| Crystal | Space group | System | Method | Remark | Result |
|---|---|---|---|---|---|
| BN (boron nitride) | F-43m | shear displacement of 1/2[1-10] across the (111) slip plane, shuffle set, ε_xx = ε_yy = +2% with x and y in the slip plane | r2SCAN | not checked against measurements | unstable stacking fault energy (relaxed only along the normal) 7535 mJ/m²; fraction of the slip at the energy's maximum (relaxed only along the normal) 0.5; greatest restoring stress (relaxed only along the normal) 94.30 GPa |
| TiSi2 (titanium disilicide) | P6_222 | glide by [0001] on the (01-10) slip plane, cut between adjacent atomic planes with a spacing of 0.66 Å | RPBE on r²SCAN geometries | not checked against measurements | unstable stacking fault energy (relaxed only along the normal) 2385 mJ/m² |
| InN (indium(III) nitride) | P6_3mc | shear displacement of 1/3[-12-10] across the (10-10) slip plane, d = 2.05 Å between the planes either side of the cut, n_h = 10×10²⁰ cm^-3 | r2SCAN | not checked against measurements | unstable stacking fault energy (relaxed only along the normal) 1481 mJ/m²; fraction of the slip at the energy's maximum (relaxed only along the normal) 0.5; greatest restoring stress (relaxed only along the normal) 13.75 GPa |
| RhAl (rhodium aluminide) | Pm-3m | glide by [001] on the (110) slip plane, 2% in-plane biaxial tension (strain) | r2SCAN | not checked against measurements; the true top may lie between two points | unstable stacking fault energy (also relaxed sideways) 960 mJ/m²; fraction of the slip at the energy's maximum (also relaxed sideways) 0.71 |
| MoSi2 (molybdenum disilicide) | I4/mmm | glide by [100] on the (011) slip plane, slip between atomic layers 0.95 Å apart, 3% compression along the plane normal, energies as enthalpies at fixed normal stress | PBEsol on r²SCAN geometries | not checked against measurements | unstable stacking fault energy (relaxed only along the normal) 2561 mJ/m² |
| InP (indium(III) phosphide) | P6_3mc | shear displacement of 1/3[-12-10] across the (10-10) slip plane, slip between the closely spaced atomic planes, d = 1.20 Å | r2SCAN | not checked against measurements | unstable stacking fault energy (relaxed only along the normal) 1640 mJ/m²; fraction of the slip at the energy's maximum (relaxed only along the normal) 0.5; greatest restoring stress (relaxed only along the normal) 18.49 GPa |
| RhSi (rhodium silicide) | P2_13 | glide by [110] on the (001) slip plane, cut between adjacent atomic planes with a spacing of 1.43 Å | LDA on r²SCAN geometries | not checked against measurements | unstable stacking fault energy (relaxed only along the normal) 2308 mJ/m² |
| GaSb | F-43m | slip by 1/6[11-2] on (111), in the glide set, with 10×10²⁰ free holes per cm³ | LDA on r²SCAN geometries | not checked against measurements | unstable stacking fault energy (relaxed only along the normal) 921 mJ/m²; fault energy after the whole slip (relaxed only along the normal) 42.3 mJ/m² |
| PtAl2 (platinum dialuminide) | Fm-3m | shear displacement of 1/2[110] across the (001) slip plane, cut between adjacent atomic planes with a spacing of 1.48 Å | LDA on r²SCAN geometries | not checked against measurements | unstable stacking fault energy (relaxed only along the normal) 2104 mJ/m² |
| NiAl (nickel monoaluminide) | Pm-3m | shear displacement of 1/2[1-11] across the (110) slip plane, 2% in-plane biaxial tension (strain) | PBEsol on r²SCAN geometries | not checked against measurements; the energy rises all the way to the end | unstable stacking fault energy (also relaxed sideways) 801 mJ/m² |
| Si (silicon) | Fd-3m | shear displacement of 1/2[1-10] across the (111) slip plane, on the shuffle plane, electron density n_e = 10×10²⁰ /cm³ (free carriers) | HSE06 on r²SCAN geometries | not checked against measurements; the cell has little or no gap | unstable stacking fault energy (relaxed only along the normal) 1613 mJ/m² |
| AlN | P63mc | slip by 1/3[2-1-10] on (0001), in the shuffle set | HSE06 on r²SCAN geometries | not checked against measurements | unstable stacking fault energy (also relaxed sideways) 2754 mJ/m² |